First-principles data

Within GGA-PBEsol, PdNiSi<sub>2</sub> (palladium nickel silicide) [P2<sub>1</sub>/m, monoclinic] ((001) in-plane biaxial strain of +1%) is found to have a lattice constant a of 5.375 Å, a lattice constant b of 3.450 Å, a lattice constant c of 5.755 Å, a density of 6.887 g/cm³, a mean distance to the nearest neighbour of 2.330 Å and a shortest distance from Pd to its first shell of neighbours of 2.430 Å.
CoNiPAs [Pmm2, orthorhombic] was studied in r²SCAN, where its lattice constant a equals 3.475 Å, its lattice constant b equals 4.953 Å, its lattice constant c equals 5.988 Å, its density equals 7.203 g/cm³, its mean distance to the nearest neighbour equals 2.324 Å and its shortest distance from Co to its first shell of neighbours equals 2.287 Å.
Within GGA-PBEsol, TiTa<sub>8</sub>AlC<sub>6</sub> (titanium tantalum aluminum carbide) [P-6m2, hexagonal] is found to have a lattice constant a of 3.103 Å, a lattice constant c of 24.51 Å, a density of 12.95 g/cm³, a mean distance to the nearest neighbour of 2.274 Å, a shortest distance from C to its first shell of neighbours of 2.156 Å and a longest distance from C to its first shell of neighbours of 2.231 Å.
the Cr-Mo-Ni compound CrMoNi<sub>6</sub> [Pmm2, orthorhombic] was studied in GGA-PBE, where its lattice constant a equals 4.162 Å, its lattice constant b equals 5.026 Å, its lattice constant c equals 4.405 Å, its density equals 9.011 g/cm³ and its mean distance to the nearest neighbour equals 2.493 Å.
Within GGA-PBEsol, ScBN<sub>2</sub> [R3, rhombohedral] is found to have a lattice constant a of 4.948 Å, a lattice constant c of 19.71 Å, a density of 2.996 g/cm³ and a mean distance to the nearest neighbour of 1.609 Å.
Within GGA-PBE, Si<sub>3</sub>CGe<sub>2</sub> [Imm2, orthorhombic] (uniaxially strained by +2% along [010]) is found to have a lattice constant a of 3.638 Å, a lattice constant b of 11.25 Å, a lattice constant c of 5.165 Å, a density of 3.794 g/cm³, a mean distance to the nearest neighbour of 2.101 Å and a shortest distance from Ge to its first shell of neighbours of 2.373 Å.
GeSiBi<sub>2</sub>Cl<sub>2</sub> [Pmm2, orthorhombic] was studied in r2SCAN+D3(BJ), where its lattice constant a equals 3.975 Å, its lattice constant b equals 4.077 Å, its lattice constant c equals 11.31 Å, its density equals 5.340 g/cm³ and its mean distance to the nearest neighbour equals 2.483 Å.
Pb2TiSnO6 [Pmm2] (-0.75% biaxial strain in the (100) plane) was studied in GGA-PBE, where its lattice constant a equals 4.057 Å, its lattice constant b equals 7.943 Å, its lattice constant c equals 4.245 Å, its density equals 8.217 g/cm³, its mean distance to the nearest neighbour equals 2.063 Å and its shortest distance from Sn to its first shell of neighbours equals 2.029 Å.
MnFeGa<sub>2</sub>F<sub>10</sub> (manganese iron gallium fluoride) [C2/m, monoclinic] ((001) in-plane biaxial strain of -3%) was studied in GGA-PBE, where its lattice constant a equals 9.765 Å, its lattice constant b equals 3.674 Å, its lattice constant c equals 10.34 Å, its density equals 3.999 g/cm³, its mean distance to the nearest neighbour equals 1.905 Å and its shortest distance from Fe to its first shell of neighbours equals 1.925 Å.
Experimentally, Sn (Fd-3m) has a = 6.491 Å (cubic (FCC lattice)) and a density of 5.75 g/cm³ (grey, diamond, 298 K). Within GGA-PBEsol, diamond cubic Sn is found to have a lattice constant a of 6.539 Å, a density of 5.640 g/cm³, a mean distance to the nearest neighbour of 2.832 Å and a shortest distance from Sn to another atom of 2.832 Å.
In the lab, unstrained CuInO2 (delafossite, R-3m) shows a = 3.292, c = 17.388 Å. delafossite CuInO<sub>2</sub> ((10-10) in-plane biaxial strain of -1.6%) was studied in GGA-PBE, where its lattice constant a equals 3.388 Å, its lattice constant c equals 17.24 Å, its density equals 6.216 g/cm³, its mean distance to the nearest neighbour equals 1.922 Å, its shortest distance from In to its first shell of neighbours equals 2.192 Å and its longest distance from In to its first shell of neighbours equals 2.222 Å.
Within GGA-PBEsol, SiSn [P63mc] (at 6 GPa) is found to have a lattice constant a of 4.125 Å, a lattice constant c of 20.24 Å, a density of 4.904 g/cm³, a mean distance to the nearest neighbour of 2.525 Å, a shortest distance from Si to its first shell of neighbours of 2.523 Å and a longest distance from Si to its first shell of neighbours of 2.540 Å.
PbAs<sub>2</sub>S<sub>2</sub>Te<sub>2</sub> [R-3m, rhombohedral] was studied in rVV10, where its lattice constant a equals 4.067 Å, its lattice constant c equals 39.57 Å, its density equals 5.945 g/cm³ and its mean distance to the nearest neighbour equals 2.861 Å.
Within GGA-PBEsol, Au<sub>4</sub>VO<sub>4</sub> (gold vanadium oxide) [I-42m, tetragonal] (uniaxially strained by +2% along [001]) is found to have a lattice constant a of 8.091 Å, a lattice constant c of 4.108 Å, a density of 11.15 g/cm³, a mean distance to the nearest neighbour of 1.957 Å, a shortest distance from O to its first shell of neighbours of 1.733 Å and a longest distance from O to its first shell of neighbours of 1.733 Å.
Within r²SCAN, Ti<sub>2</sub>IrNiSi<sub>2</sub> (titanium iridium nickel silicide) [Pmn2<sub>1</sub>, orthorhombic] ((100) in-plane biaxial strain of -3%) is found to have a lattice constant a of 3.846 Å, a lattice constant b of 6.032 Å, a lattice constant c of 6.917 Å, a density of 8.336 g/cm³, a mean distance to the nearest neighbour of 2.401 Å and a shortest distance from Ir to its first shell of neighbours of 2.343 Å.
Ti<sub>2</sub>CoNiSi<sub>2</sub> (titanium cobalt nickel silicide) [Amm2, orthorhombic] ((010) in-plane biaxial strain of -1.5%) was studied in GGA-PBEsol, where its lattice constant a equals 7.210 Å, its lattice constant b equals 10.53 Å, its lattice constant c equals 5.905 Å, its density equals 5.992 g/cm³, its mean distance to the nearest neighbour equals 2.371 Å and its shortest distance from Co to its first shell of neighbours equals 2.287 Å.
Within PBE+U, K<sub>2</sub>NaCr<sub>8</sub>O<sub>17</sub> (potassium sodium chromium oxide) [Cm, monoclinic] is found to have a lattice constant a of 15.35 Å, a lattice constant b of 3.864 Å, a lattice constant c of 11.87 Å and a β of the conventional cell of 95.40 °.
Within GGA-PBEsol, the Co-Cu-Al compound CoCuAl<sub>2</sub> [P4/mmm, tetragonal] is found to have a lattice constant a of 2.841 Å, a lattice constant c of 5.975 Å, a density of 6.076 g/cm³ and a mean distance to the nearest neighbour of 2.477 Å.
Hf2VRu3As3 [Ima2] was studied in GGA-PBE, where its lattice constant a equals 7.560 Å, its lattice constant b equals 11.14 Å and its lattice constant c equals 6.734 Å.
WMoS<sub>2</sub>Se<sub>2</sub> [P-6m2, hexagonal] was studied in PBE+D3(BJ), where its lattice constant a equals 3.211 Å, its lattice constant c equals 12.46 Å, its density equals 7.492 g/cm³, its mean distance to the nearest neighbour equals 2.467 Å, its shortest distance from Mo to its first shell of neighbours equals 2.514 Å and its longest distance from Mo to its first shell of neighbours equals 2.514 Å.
Within r²SCAN, ordered Mg<sub>0.5</sub>Zn<sub>0.5</sub>S [Cm, monoclinic] ((001) in-plane biaxial strain of -1.2%) is found to have a lattice constant a of 6.697 Å, a lattice constant b of 11.60 Å, a lattice constant c of 6.410 Å, a density of 3.078 g/cm³, a mean distance to the nearest neighbour of 2.352 Å and a shortest distance from Zn to its first shell of neighbours of 2.318 Å.
Within DFT-LDA, Pb<sub>2</sub>TiVO<sub>6</sub> (lead titanium vanadium oxide) [Pmm2, orthorhombic] is found to have a lattice constant a of 3.847 Å, a lattice constant b of 7.697 Å, a lattice constant c of 3.848 Å, a density of 8.879 g/cm³ and a mean distance to the nearest neighbour of 2.066 Å.
Ni<sub>3</sub>Ga<sub>2</sub>VO<sub>8</sub> (nickel gallium vanadium oxide) [R-3m, rhombohedral] was studied in PBE+U, where its lattice constant a equals 5.893 Å and its lattice constant c equals 14.66 Å.
Mg<sub>2</sub>CdZn<sub>5</sub>O<sub>8</sub> (magnesium cadmium zinc oxide) [Cm, monoclinic] ((001) in-plane biaxial strain of +0.5%) was studied in r²SCAN, where its lattice constant a equals 21.94 Å, its lattice constant b equals 3.303 Å, its lattice constant c equals 5.683 Å, its density equals 5.146 g/cm³, its mean distance to the nearest neighbour equals 1.985 Å and its shortest distance from O to its first shell of neighbours equals 1.936 Å.
Within GGA-PBEsol, ordered Zr<sub>0.5</sub>Ti<sub>0.5</sub>N [P4/mmm, tetragonal] ((110) in-plane biaxial strain of +0.5%) is found to have a lattice constant a of 3.125 Å, a lattice constant c of 4.422 Å, a density of 6.426 g/cm³, a mean distance to the nearest neighbour of 2.202 Å, a shortest distance from Zr to its first shell of neighbours of 2.202 Å and a longest distance from Zr to its first shell of neighbours of 2.217 Å.
Experimentally, MgCNi3 (cubic antiperovskite, Pm-3m) at ambient pressure has a = 3.811 Å. antiperovskite MgCNi<sub>3</sub> (pressure: 3 GPa) was studied in GGA-PBE, where its lattice constant a equals 3.798 Å, its density equals 6.435 g/cm³, its mean distance to the nearest neighbour equals 2.057 Å, its shortest distance from Ni to its first shell of neighbours equals 1.899 Å, its longest distance from Ni to its first shell of neighbours equals 1.899 Å and its change in volume equals -1.651 %.
Within GGA-PBE, ordered Ga<sub>0.8</sub>Al<sub>0.2</sub>P [R3m, rhombohedral] is found to have a lattice constant a of 3.894 Å, a lattice constant c of 47.68 Å, a density of 3.667 g/cm³ and a mean distance to the nearest neighbour of 2.383 Å.
Within GGA-PBE, the Co-Pt-Pd compound Co<sub>2</sub>PtPd [Cmmm, orthorhombic] (uniaxially strained by -2% along [001]) is found to have a lattice constant a of 5.366 Å, a lattice constant b of 7.528 Å, a lattice constant c of 2.626 Å, a density of 13.13 g/cm³, a mean distance to the nearest neighbour of 2.626 Å and a shortest distance from Pt to its first shell of neighbours of 2.626 Å.
Within PBE+D3(BJ), Sn<sub>2</sub>SSe<sub>2</sub>Te [P3m1, trigonal] (pressure: 8 GPa) (remark: doubtful: the k-mesh, or the interpolation on it, may be too coarse) is found to have a lattice constant a of 3.603 Å, a lattice constant c of 11.82 Å, a density of 6.935 g/cm³, a mean distance to the nearest neighbour of 2.723 Å, a shortest distance from S to its first shell of neighbours of 2.587 Å and a longest distance from S to its first shell of neighbours of 2.587 Å.
BiScAl<sub>2</sub>O<sub>6</sub> (bismuth scandium aluminum oxide) [I-42m, tetragonal] (pressure: 16 GPa) was studied in GGA-PBEsol, where its lattice constant a equals 5.059 Å, its lattice constant c equals 7.354 Å, its density equals 7.128 g/cm³, its mean distance to the nearest neighbour equals 1.930 Å, its shortest distance from Al to its first shell of neighbours equals 1.838 Å and its longest distance from Al to its first shell of neighbours equals 1.858 Å.
Within r2SCAN+D3(BJ), NbW3Te8 [Pm] is found to have a lattice constant a of 6.392 Å, a lattice constant b of 3.528 Å, a lattice constant c of 13.70 Å, a density of 8.966 g/cm³, a mean distance to the nearest neighbour of 2.750 Å and a β of the conventional cell of 93.39 °.
Ti2NbVO8 [Pmmm] (-0.5% biaxial strain in the (001) plane) was studied in GGA-PBE, where its lattice constant a equals 2.962 Å, its lattice constant b equals 6.573 Å, its lattice constant c equals 6.661 Å, its density equals 4.706 g/cm³, its mean distance to the nearest neighbour equals 1.974 Å and its shortest distance from Nb to its first shell of neighbours equals 1.998 Å.